Simulation summary

1. cubic Y2O3 (Ia-3), Zr on Y's site next to a vacancy of O, charge +1, on the Y site with 6 O at 2.25 to 2.33 Å: DFT (r2SCAN) (remark: such values missed their lab check, which had only other elements) initial-state Y 3d BE shift vs. the perfect crystal (avg. of 2 atoms, 2.8 Å from defect center) 0.35 eV, initial-state Y 3d core-level binding energy shift relative to the pristine crystal for an atom 3.1 Å from the defect center 0.36 eV, initial-state Y 3d core-level binding energy shift relative to the pristine crystal for an atom 3.6 Å from the defect center 0.37 eV, initial-state Y 3d core-level binding energy shift relative to the pristine crystal for an atom 3.9 Å from the defect center 0.35 eV